First-principles data

interstitial F in the subsurface of Ni/Si-terminated NiSi(111), axes b < a < c, the most weakly bound atom of an adsorbed layer of 10.4 F atoms/nm² (8 per cell), with the others left on the surface, most stable site 2.15 to 4.3 Å deep | rev-vdW-DF2 (remark: this method missed its lab check on pure metals; a host atom moved far off its site; reference state: metastable, as a structure with a displaced host atom lies lower) | energy relative to F on the surface: 2.50 eV
interstitial fluorine just below the aluminum-terminated (001) surface of θ-phase CuAl2, F adlayer at 9.6 at./nm² (7 at./cell), most weakly held atom buried at its energetically preferred site no more than 2.15 Å down, rest of the layer still on the surface | RPBE on rescaled rev-vdW-DF2 geometries (remark: the same calculation in rev-vdW-DF2 missed its lab check on pure metals; the layer reconstructs the surface, and other reconstructions may be lower; a whole plane shifted sideways, so it may depend on the slab's size; metastable, as a structure with a displaced host atom lies lower) | energy relative to F on the surface: 1.15 eV
interstitial F in the subsurface of Al/Ir-terminated IrAl(110), most stable subsurface site at depths of 2.15 to 4.3 Å, 2.0 F per nm² | rev-vdW-DF2 (remark: this method missed its lab check on pure metals; reference state: has an imaginary mode, so a lower structure may lie near) | energy relative to F on the surface: 5.28 eV
interstitial fluorine just below the copper (111) surface, weakest-bound F at 9.9 atoms/nm² (5/cell), most stable site at 2.15–4.3 Å depth, others still adsorbed | rev-vdW-DF2 (remark: this method missed its lab check on pure metals; a host atom moved far off its site; metastable, as a structure with a displaced host atom lies lower) | energy relative to F on the surface: 2.19 eV